DFT results

Ru(0001) surface with a full monolayer of hydrogen adsorbed at fcc sites, HfCl4 adsorbed, 1.01 nm² supercell, gas pressure 10 Pa by transition-state theory on rev-vdW-DF2//r²SCAN+rVV10 (remark: not checked against measurements; another reaction may be faster) → log10 of the equilibrium fractional coverage by the intact molecule at 250 °C, ignoring reactions -9.2
an isolated pair of neutral Cl and Ba atoms, lowest electronic state found, head-on collision, by centre-of-mass energy by scalar-relativistic r²SCAN (remark: not checked against measurements) → r_min(E = 1 eV) 1.931 angstrom, r_min(E = 3 eV) 1.860 angstrom, r_min(E = 10 eV) 1.695 angstrom, r_min(E = 30 eV) 1.458 angstrom, r_min(E = 100 eV) 1.150 angstrom, r_min(E = 300 eV) 0.857 angstrom
Ti on P's site in free-standing monolayer phosphorene by dielectric-dependent range-separated hybrid r²SCAN (remark: such values missed their lab check) → acceptor ionization energy (-/0) 1.82 eV, (-/0) level's depth below the conduction band minimum 0.33 eV, vacuum-aligned ε(0/-1) -3.94 eV
S interstitial defect inside an unsupported 2H-MoS2 monolayer with 4% in-plane biaxial tensile strain by r²SCAN+rVV10 (remark: the carrier is lower when delocalised; the same atoms are lower as another defect; such values missed their lab check) → acceptor ionization energy (-/0) 1.31 eV, (-/0) level's depth below the conduction band minimum -0.43 eV, vacuum-aligned ε(0/-1) -4.59 eV
gas-phase dissociation Sn(NEtMe) → Sn + NEtMe by ωB97M-V//ωB97X-D3(BJ) (remark: not checked against measurements; an atom's spin-orbit lowering may be too small) → bond dissociation energy D_0 2.43 eV
Nb5Pd4As4 (I4/m, no. 87), at the r2SCAN equilibrium geometry by LAK + Boltzmann transport with a constant mean free path (remark: the same calculation in r2SCAN missed its lab check) → Hall carrier concentration n_H at 295 K (from the magnitude of the mean R_H) 1.34 ×10²² cm⁻³, carrier Hall mobility normalised to a mean free path of 1 nm at 295 K 1.81 cm²/(V s)
InGaZnO4 (amorphous), In atom (bonded to 5 O; to 6 O without the defect; 2.37 Å from the defect) at an O vacancy (charge 0; the missing O was bonded to 1 In, 2 Ga and 1 Zn; nearest metals Ga at 1.5 Å, Ga at 1.7 Å, Zn at 2.2 Å, In at 2.4 Å and Ga at 3.5 Å) by r2SCAN (remark: not checked against measurements; a learned potential made the glass; with the core hole its sign may differ) → initial-state ΔBE(In 1s) vs. the In mean in the defect-free film 0.37 eV, In 1s binding energy shift without final-state effects, relative to the same atom in the absence of the defect 0.35 eV
amorphous In-Ga oxide (In:Ga = 1:5), O atom (bonded to 3 Ga at 1.81 to 1.95 Å), defect-free, quenched sample 2 by r²SCAN with semicore states (remark: such values missed their lab check; a learned potential made the glass) → nuclear quadrupole coupling constant C_Q of ¹⁷O 6.22 MHz
the reaction 1/2 [NiCl2]2(g) + 1/2 SiH2Cl2(g) → Ni(s) + 1/2 SiCl4(g) + HCl(g) by RPBE//rev-vdW-DF2 (remark: this method missed its lab check, putting depositions too far uphill) → ΔE_elec of reaction -1.29 eV, Gibbs reaction energy at 200 °C, all gases at 1 bar each -1.36 eV, Gibbs reaction energy at 300 °C, all gases at 1 bar each -1.37 eV, Gibbs reaction energy at 400 °C, all gases at 1 bar each -1.38 eV
Ni atom at an interstitial site inside a suspended 2H-WSe2 monolayer by rev-vdW-DF2 (remark: the same atoms are lower as another defect; not checked against measurements) → E_form (neutral, fcc Ni reference) 2.29 eV
RP Ca2HfO4, stress-free, space group Pbca, the ideal Ruddlesden-Popper cell's axes a ≤ b, single domain at 0 K and fixed strain by r²SCAN+rVV10 with PBEsol's Born charges and ε∞ (remark: not checked against measurements) → differential permittivity along b averaged over fields from −1 to +1 MV/cm 19.2, induced dipole moment per unit volume along b in a 1 MV/cm field 1.61 μC cm⁻², stored energy density at 1 MV/cm along the b axis 0.80 J/cm³
amorphous SiO2 with 4.1 OH per nm², reaction [C2F3O2]* + MoO2Cl2 → Cl* + [C2F3O2]MoO2Cl at a full inhibitor layer of CF3COOH (bound by CF3COOH + OH* → C2O2F3* + H2O; 3.4 per nm²), less one molecule per cell,, 1.45 nm² cell by rev-vdW-DF2//r²SCAN+rVV10 (remark: not checked against measurements; an unconfirmed saddle; one patch of a glass that a learned potential made; the slab has a lower form) → ΔE_TS (vs. separated reactants) 0.92 eV, activation barrier relative to the adsorbed state 1.48 eV
the gas-phase reaction SnEt4 + H2S → SnEt3(SH) + C2H6 by CCSD(T)//PBE0-D3(BJ) (remark: not checked against measurements) → enthalpy change of the reaction at 298 K -92.6 kJ/mol
MoOI3(ads) → MoOI2(ads) + I(ads) on hexagonal MoSi2(10-11) (Si termination) by r²SCAN+rVV10//rev-vdW-DF2 (remark: the same calculation in rev-vdW-DF2 missed its lab check; the surface itself rearranges) → reaction barrier measured from the adsorbed reactant 0.03 eV
gas-phase abstraction Ru(EtCp)(dmpd) + CH3 → Ru(CH3C(CH2)CHC(CH2)CH2)(EtCp) + CH4, dmpd: 2,4-dimethylpentadienyl by transition-state theory with Eckart tunneling on ωB97M-V//ωB97X-D3(BJ) (remark: not checked against measurements) → log10(k_∞/k_coll) at 100 °C -9.4, log10(k_∞/k_coll) at 200 °C -8.5, log10(k_∞/k_coll) at 300 °C -7.8, log10(k_∞/k_coll) at 400 °C -7.3
GaAs (F-43m) with Zn on 3.7% of the Ga sites (8.1×10²⁰ cm⁻³), periodic array of neutral dopants, at the undoped r2SCAN lattice, no spin-orbit coupling by TASK on r²SCAN geometries (remark: not checked against measurements) → L-valley offset from the conduction band edge in the undoped material 0.337 eV, doping-induced change in the conduction valley offset E_L − E_c 0.004 eV
hafnium mononitride (Fm-3m, no. 225), 1/2[1-10](110) slip, 2% in-plane biaxial compression by RPBE on r²SCAN geometries (remark: not checked against measurements) → unstable stacking energy, atoms relaxed only perpendicular to the fault plane 1169 mJ/m²
non-crystalline In–Ga–Zn oxide with [In]:[Ga]:[Zn] = 2:1:2, In atom (bonded to 5 O and 1 H; to 6 O without the defect; 2.12 Å from the defect) at an O vacancy holding one H (charge +1; as H on metal; the missing O was bonded to 3 In and 1 Ga; nearest metals Ga at 1.9 Å, In at 2.2 Å, In at 2.4 Å, In at 2.5 Å and Ga at 3.4 Å) by r2SCAN (remark: not checked against measurements; a learned potential made the glass; without the cell's charged background, about 0.2 eV higher per unit of positive charge; with the core hole its sign may differ) → initial-state ΔBE(In 1s) vs. the In mean in the defect-free film 0.75 eV, In 1s binding energy shift without final-state effects, relative to the same atom in the absence of the defect 0.40 eV
a Ga vacancy near the interface of Al2O3 on GaN(0001), 1.6 Å into the GaN from interface 2, the N face, (000-1), of GaN against Al2O3, at a site bonded to 4 N by r2SCAN (remark: one site in one model; the same calculation in HSE06 missed its lab check) → -1/-2 trap level above the GaN valence band edge 1.47 eV
Cr-substituted AlN in the layered hexagonal phase, kept flat, with Cr at 8.33% cation-site occupancy, fully relaxed, single Al44Cr4N48 SQS by PBEsol (remark: not checked against measurements) → energy relative to the wurtzite phase 121.3 meV per formula unit
4H-silicon carbide, B substitutional on C, at the k site of C, total magnetic moment 2 μ_B for q = +1 and 1 μ_B for q = 0 by HISS (remark: such values missed their lab check) → vertical optical emission energy, conduction band to defect, charge +1 before capture 2.94 eV, vertical hole photoionization energy of the defect in charge state +1 0.75 eV
chain-C6 adsorbed on Al-terminated Al3Ti(110), chain-C6: a chain of bare carbon atoms by rev-vdW-DF2 (remark: this method missed its lab check) → formation energy referenced to gas-phase CH4 and H2 10.11 eV
the aqueous cleavage of the Si-N bond of Si(NH2)3-NHBH2 (a cluster model of SiBN) by OH⁻, 3 further explicit waters, etchant at 1 mol/L, associative path by DLPNO-CCSD(T)/CBS//B3LYP-D4 plus ωB97M-V/SMD solvation (remark: this method missed its lab check; the change with temperature is unreliable; ωB97M-V's Si-N barriers are far below those from measured etch rates) → log10 of the Eyring rate constant per bond (s⁻¹) at 80 °C and 1 M etchant 0.4
sphalerite-type Al0.75Sc0.25N with 6.25% Ca occupancy of the cation sites and a compensating vacancy fraction of 2.08% on the N sites, fully relaxed, single Al33Sc12Ca3N47 SQS by r²SCAN+rVV10 (remark: not checked against measurements) → energy relative to the wurtzite phase 133.9 meV per formula unit
free-standing Hf0.5Zr0.5O2 slab (parent phase: tetragonal P42/nmc, orientation: (112), cation layers: 8), indexing cell: 3.6 × 3.6 × 5.2 Å, cation order: alternating Hf/Zr planes, H2O coverage: 2 per 37 Å² cell on each face by PBEsol on r²SCAN+rVV10 geometries (remark: the same calculation in r2SCAN+rVV10 missed its lab check; it may have no barrier to the lower form; rough, as the bare film leaves this phase; only metastable) → E_ads per H2O on the clean slab (negative if exothermic) -1.478 eV
gas-phase reaction Mo(EtCp)2H2 → Mo(EtCp)2H + H by a collision-limit estimate on PBE0-D3(BJ) (remark: not checked against measurements) → maximum possible log10 k∞ at 200 °C, k∞ in s⁻¹ -12.6, maximum possible log10 k∞ at 300 °C, k∞ in s⁻¹ -7.4, maximum possible log10 k∞ at 400 °C, k∞ in s⁻¹ -3.8
CF adsorbate on a fluorinated α-Al2O3(0001) slab, 15.3 bridging F atoms/nm², molecular adsorbate, areal density 0.73 nm⁻² by r²SCAN+rVV10 (remark: at best metastable, as a reacted form is lower in r2SCAN+rVV10) → shortest nonbonded C···F distance between adsorbate C and surface F 2.88 angstrom, largest Δd(C-F) on adsorption 0.000 angstrom
cubic boron nitride, B interstitial, charge -1, atom: B with 1 N at 1.32 Å and 2 B at 1.52 to 1.53 Å, part of the defect by r²SCAN ΔSCF (remark: such values missed their lab check, which had only other elements) → B 1s core-electron binding energy shift (ΔCEBE) relative to the pristine lattice -5.42 eV, initial-state component of the boron 1s XPS chemical shift, referenced to the defect-free host -5.31 eV, screening contribution to the B 1s binding-energy shift with respect to the pristine crystal -0.11 eV
amorphous In-Ga-Zn oxide (In:Ga:Zn = 2:2:1), O atom (bonded to 1 In, 1 Ga and 1 Zn; 2.74 Å from the defect) at interstitial H (charge +1; as a hydroxyl; nearest metals Ga at 2.3 Å, Ga at 2.5 Å, Zn at 2.6 Å, In at 2.7 Å and Zn at 3.2 Å) by r2SCAN (remark: such values missed their lab check; a learned potential made the glass) → nuclear quadrupole coupling constant C_Q of ¹⁷O 5.43 MHz, electric field gradient asymmetry parameter 0.65
polar o-phase (Pca21) ZrO2 (101) film with 6 layers of metal ions and vacuum on both sides, spontaneous polarization along c, (1×2) supercell, 1 O²⁻/74 Å² shifted from the − face to the + face by one-shot HSE06 on r²SCAN+rVV10 orbitals and geometries (remark: not checked against measurements; the k-mesh can miss a band edge) → IP of the P+ surface 7.21 eV, IE of the P⁻ face 6.92 eV, depth of the conduction band minimum below the vacuum level of the positive polar face 2.26 eV, electron affinity (negative polarization face) 1.97 eV, calculated energy gap (counting any surface states) 4.95 eV
Pt2Al3 (P-3m1, no. 164), off-center Cl on the Al site, Wyckoff position 1a of Al by PBEsol (remark: not checked against measurements) → formation energy relative to the most stable Cl site in the extreme Pt-rich limit, where a native defect has zero formation energy 0.30 eV, formation energy relative to the most stable Cl site in the extreme Al-rich limit, where a native defect has zero formation energy 3.79 eV, relative formation energy of Cl (most stable site = 0) at chemical potentials midway between the two limits 1.91 eV
CoSi2(111) (bare, Si-Co-Si termination), N atom (bonded to 2 C and Zr, and to Si of the surface; one of 3 alike) of intact adsorbed Zr(NMe2)4, coverage = 0.91/nm2 by PBEsol ΔSCF on r²SCAN+rVV10 geometries (remark: not checked against measurements) → N 1s binding energy plus the adsorbate-free surface's work function, minus the 1s binding energy of N bonded to 2 C and Zr in gas-phase Zr(NMe2)4 1.24 eV